Calculations on Hf migration by the vacancy mechanism in Al2O3 [C2/m] (θ-phase, on Al's site, paired with a vacancy of Al, charge -2) with DFT (r2SCAN) yield an E_mig along [0 1 0] of 2.57 eV, a highest solute-jump saddle-point energy Esp of 1.91 eV, an Em in the (1 0 0) plane (upper bound) of 2.95 eV and a migration barrier ΔEm in all three dimensions (upper limit) of 3.49 eV. With DFT (r2SCAN), we obtain for P migration by the interstitial mechanism in GaAs (zinc-blende, charge -1) a migration barrier in all three dimensions of 0.88 eV. With DFT (r2SCAN), we obtain for Ta migration by the vacancy mechanism in HfO2 [Pca21] (polar orthorhombic, on Hf's site, paired with a vacancy of Hf, charge -3) an E_mig along [0 0 1] of 2.75 eV, a highest solute-jump saddle-point energy Esp of 2.38 eV, an Em in the (0 1 0) plane (upper bound) of 2.85 eV and a migration barrier ΔEm in all three dimensions (upper limit) of 4.47 eV. Calculations on diffusion of interstitial Al in SiO₂ (α-quartz, 3+ charge state) with RPA+ on HSE06's orbitals (remark: this method missed its lab check) yield a migration energy Em parallel to [0 0 1] of 0.18 eV. With RPA+ on HSE06's orbitals, we obtain for Ca migration by the interstitial mechanism in ZnS (zinc-blende, charge +2) (remark: this method missed its lab check) a migration barrier in all three dimensions of 0.82 eV. With r²SCAN on a learned potential's paths, we obtain for Ca vacancy diffusion in Nb₂CaO₄ [Pbcm] (ion charge: 2, path: the easiest) an activation barrier for hopping of 0.71 eV. With hybrid DFT (HSE06), we obtain for diffusion of interstitial As in GaP [F4̄3m] (zinc-blende, 1- charge state) an energy barrier for three-dimensional migration of 1.08 eV. Calculations on diffusion of interstitial Cu in GaSb [F4̄3m] (zinc-blende, 1+ charge state) with DFT (r2SCAN) yield an energy barrier for three-dimensional migration of 0.22 eV. With DFT (r2SCAN), we obtain for diffusion of interstitial H in Sc₂O₃ (bixbyite, 1+ charge state) (remark: this method missed its lab check) a migration barrier in all three dimensions of 0.93 eV. With r²SCAN on a learned potential's paths, we obtain for O migration by the vacancy mechanism in Y7ScO12 [C2/c] (charge: -2, path: the easiest) an activation barrier for hopping of 1.01 eV. With r²SCAN on a learned potential's paths, we obtain for diffusion of interstitial O in HgCuBa₂O₄ [P4/mmm] (ion charge: -2, path: the easiest) an activation barrier for hopping of 0.96 eV. Calculations on As migration by the interstitial mechanism in MoS2 [P63/mmc] (bulk 2H, charge +1, unpaired electrons: 2) with DFT (r2SCAN) (remark: r2SCAN's barrier changed by -0.21 eV from the smaller supercell to the larger, so it may not be converged in the cell's size; If the spin changes on the way, to 0 unpaired electrons, the barrier in r2SCAN could be as low as 0.26 eV; If the spin changes on the way, to 0 unpaired electrons, the barrier in HSE06 could be as low as 0.18 eV) yield a (0 0 1) in-plane migration barrier of 0.37 eV.